r²SCAN with HSE06 band edges run on orthorhombic Sr2Si, point defect Al(Si) finished: unpaired electron count at charge +1 = 2, unpaired electron count at charge 0 = 1, unpaired electron count at charge -1 = 0.00
r²SCAN with HSE06 band edges run on alpha-Li5AlO4, point defect V(Li), 8c site at fractional coordinates (0.14, 0.1, 0.39), growth optimized for forming this defect (remark: further charges may be stable) finished: formation energy (EF = Eg/2) = 0.32 eV